Q: What does detailed balance with unit sticking on rev-vdW-DF2 give for CH3F_ads on rhodium (100) (remark: this method missed its lab check on binding energies)?
A: The log10 of the desorption rate constant in s⁻¹ (200 °C) is 12.1, the log10 of the desorption rate constant in s⁻¹ (300 °C) is 12.3 and the log10 of the desorption rate constant in s⁻¹ (400 °C) is 12.5.

Task: estimate the detailed balance with unit sticking on r2SCAN+rVV10//rev-vdW-DF2 result for CH3 adsorbed on Al/Cu-terminated θ-CuAl2(101) (remark: the same calculation in rev-vdW-DF2 missed its lab check on binding energies).
Answer: log10 of the desorption rate constant in s⁻¹ (200 °C) -6.4, log10 of the desorption rate constant in s⁻¹ (300 °C) -2.6 and log10 of the desorption rate constant in s⁻¹ (400 °C) 0.1

Q: What does detailed balance with unit sticking on optB88-vdW//rev-vdW-DF2 give for Al(dmap)I2 adsorbed on Al/Cu-terminated η2-CuAl(001) (axes b < c < a) (dmap: 1-dimethylamino-2-propoxide) (remark: the same calculation in rev-vdW-DF2 missed its lab check on binding energies; some starts fell apart, so it may be short-lived)?
A: The log10 of the desorption rate constant in s⁻¹ (200 °C) is -7.5, the log10 of the desorption rate constant in s⁻¹ (300 °C) is -2.9 and the log10 of the desorption rate constant in s⁻¹ (400 °C) is 0.3.

Task: estimate the detailed balance with unit sticking on rev-vdW-DF2 result for AlHCl2 adsorbed on Al-terminated D023-ZrAl3(110) (remark: this method missed its lab check on binding energies).
Answer: log10 of the desorption rate constant in s⁻¹ (200 °C) -5.3, log10 of the desorption rate constant in s⁻¹ (300 °C) -1.4 and log10 of the desorption rate constant in s⁻¹ (400 °C) 1.2

Q: What does detailed balance with unit sticking on optB88-vdW//rev-vdW-DF2 give for adsorbed N,N′-dimethylacetamidine on the Co/Si-terminated (110) facet of CoSi2 (HMe-amd: N,N'-dimethylacetamidine) (remark: the same calculation in rev-vdW-DF2 missed its lab check on binding energies)?
A: The log10 of the desorption rate constant in s⁻¹ (200 °C) is -0.9, the log10 of the desorption rate constant in s⁻¹ (300 °C) is 2.7 and the log10 of the desorption rate constant in s⁻¹ (400 °C) is 5.2.

Task: estimate the detailed balance with unit sticking on RPBE//rev-vdW-DF2 result for AlH2(CH3)* on Al-terminated Ni2Al3(10-11) (remark: the same calculation in rev-vdW-DF2 missed its lab check on binding energies).
Answer: log10 of the desorption rate constant in s⁻¹ (200 °C) -2.7, log10 of the desorption rate constant in s⁻¹ (300 °C) 0.7 and log10 of the desorption rate constant in s⁻¹ (400 °C) 3.1

Task: estimate the detailed balance with unit sticking on rev-vdW-DF2 result for CH3C(CH2)NH2 adsorbed on Al-terminated NiAl(100) (remark: this method missed its lab check on binding energies).
Answer: log10 of the desorption rate constant in s⁻¹ (200 °C) -8.2, log10 of the desorption rate constant in s⁻¹ (300 °C) -3.5 and log10 of the desorption rate constant in s⁻¹ (400 °C) -0.2

Task: estimate the detailed balance with unit sticking on RPBE//rev-vdW-DF2 result for SiH3OC(CH3)(CHC(CH3)(O)) adsorbed on Ni/Si-terminated NiSi(010) (axes b < a < c) (remark: the same calculation in rev-vdW-DF2 missed its lab check on binding energies; a lower, chelated state may have been missed).
Answer: log10 of the desorption rate constant in s⁻¹ (200 °C) 10.2, log10 of the desorption rate constant in s⁻¹ (300 °C) 12.2 and log10 of the desorption rate constant in s⁻¹ (400 °C) 13.6

Task: estimate the detailed balance with unit sticking on optB88-vdW//rev-vdW-DF2 result for CO adsorbed on the Al/Ru-terminated RuAl(110) surface (remark: the same calculation in rev-vdW-DF2 missed its lab check on binding energies).
Answer: log10 of the desorption rate constant in s⁻¹ (200 °C) -7.1, log10 of the desorption rate constant in s⁻¹ (300 °C) -3.2 and log10 of the desorption rate constant in s⁻¹ (400 °C) -0.5

Q: What does detailed balance with unit sticking on rev-vdW-DF2 give for CH3NCH2_ads on platinum (111) (remark: this method missed its lab check on binding energies)?
A: The log10 of the desorption rate constant in s⁻¹ (200 °C) is 1.8, the log10 of the desorption rate constant in s⁻¹ (300 °C) is 4.7 and the log10 of the desorption rate constant in s⁻¹ (400 °C) is 6.7.

Task: estimate the detailed balance with unit sticking on r2SCAN+rVV10//rev-vdW-DF2 result for CH3CH2CHCH2_ads on iridium (100) (remark: the same calculation in rev-vdW-DF2 missed its lab check on binding energies).
Answer: log10 of the desorption rate constant in s⁻¹ (200 °C) -4.0, log10 of the desorption rate constant in s⁻¹ (300 °C) -0.3 and log10 of the desorption rate constant in s⁻¹ (400 °C) 2.4